Compound	Space group	System	Method	Result	experiment
tetragonal Cs4 Cu1 O2 Rb1 Te1	P4/mmm, tetragonal	+1.12% shear strain between [110] and [001]	hybrid DFT (HSE06)	calculated band-gap energy 1.96 eV	-
tetragonal As3 Ga4 Sb1	I4̄2m, tetragonal	-	DFT-PBEsol	calculated band-gap energy 0.17 eV	GaAs0.75Sb0.25 (alloy, F-43m): band gap = 1.08 eV (film, 300 K, photoemission)
Zr2N2S	P-3m1	-2.4% uniaxial strain along [0001], other dimensions held	hybrid DFT (HSE06)	calculated direct band gap 2.589 eV	-
tetragonal Rh1 Sr1 Zn1	P4/nmm, tetragonal	-	DFT (r2SCAN)	ρab (phonon-limited, 300 K) 12.80 μΩ-cm; c-axis ρe-ph at 300 K 66.11 μΩ-cm; electron-phonon coupling constant λ 0.322; electronic mean free path at T = 300 K 9.817 nm	-
tetragonal Cu1 Ir2 Mo1	I4/mmm, tetragonal	-	DFT-PBEsol	calculated density 16.45 g/cc; mean NN distance 2.670 Å; lattice parameter a 3.855 Å; lattice parameter c 7.389 Å; mean bond length between the Ir site and its 12 nearest neighbours 2.688 Å	-
rhombohedral dititanium nitride (Ti₂N)	R3̄m, rhombohedral	-	hybrid DFT (HSE06)	near-Fermi-level density of states (DOS, window half-width ≈ 0.2 eV) 0.557 states/eV per atom; average Fermi velocity 4.584 10⁵ m/s	-
orthorhombic scandium monosilicide (ScSi)	Pnma, orthorhombic	-	DFT (r2SCAN)	resistivity ρ at 300 K 18.9 μΩ-cm	ScSi (Cmcm): resistivity = 30 μΩ cm (293 K)
Pb3CdSe4	C2/m	-2.25% biaxial strain in the (010) plane, other dimensions held	DFT (r2SCAN)	lowest ω_opt(Γ) (< 0 if imaginary) 48.76 cm⁻¹	-
In4AlPAs4	Imm2	at 1.5 GPa	r2SCAN+rVV10	V/N 25.8 A^3/atom	-
orthorhombic Hg1 Se1 Sn1	Cmme, orthorhombic	-1% biaxial strain in the (001) plane	DFT (LDA)	V/N 24.4 A^3/atom	-
trigonal Mo1 Se4 Ta2 Te2	P3m1, trigonal	-2.4% uniaxial strain along [11-20]	MS1	near-Fermi-level density of states (DOS, window half-width ≈ 0.2 eV) 0.643 states/eV per atom	-
Zn6S2TeSe3	P1	-1.5% uniaxial strain along [001]	DFT (r2SCAN)	lowest ω_opt(Γ) (< 0 if imaginary) 56.54 cm⁻¹; mean high-frequency relative permittivity 6.372; direction-averaged n(0) 2.524	-